r2SCAN run on Zr2AgAl in P4/mmm, +1% uniaxial strain along [110] finished: cell volume per atom = 19.4 Å^3/atom
PET-MAD-S 1.6 (machine-learned potential) run on Y3ScC2 in R-3m finished: polycrystalline shear modulus in the Voigt-Reuss-Hill approximation = 33.94 GPa, E_VRH = 83.26 GPa, stiffness matrix element C11 = 128.6 GPa, stiffness matrix element C12 = 34.99 GPa, stiffness matrix element C13 = 11.89 GPa, stiffness matrix element C33 = 93.46 GPa
AM05 run on InAlAsSb in Pmm2, at 2 GPa finished: cell volume per atom = 27.7 Å^3/atom
PBEsol run on BaAg2SiSeS3 in Cm (remark: doubtful) finished: ε∞ (isotropic average) = 7.037, isotropically averaged refractive index n(λ → ∞) = 2.653
r2SCAN run on Pb2Sn2S3Se in R-3m, -3% uniaxial strain along [0001] finished: computed energy band gap = 0.00 eV
PBEsol run on HfN2O6F2 in P-3m1 finished: conduction-band effective mass = 0.81 m0
HSE06 run on Rh2CuAl9 in P-3m1 finished: density of electronic states g(E) within roughly 0.4 eV on either side of the Fermi level = 0.352 states/eV per atom, stiffness matrix element C11 = 160.8 GPa, stiffness matrix element C12 = 135.5 GPa, stiffness matrix element C13 = 75.35 GPa, stiffness matrix element C33 = 201.5 GPa, stiffness matrix element C44 = 30.45 GPa
r²SCANh run on ordered Sn0.5Ge0.5Se2 in C2 finished: computed energy band gap = 2.46 eV
r2SCAN run on Y2CrN3 in C2/m finished: formation energy from the elements = -1.39 eV/atom
PBEsol+D3 run on ordered ZnSe0.5Te0.5 in R3m finished: formation energy from the elements = -0.48 eV/atom
PBEsol run on LaZn in R-3m finished: incompressibility = 54 GPa
HSE06 run on KCuF2 in I-42d finished: formation energy from the elements = -1.91 eV/atom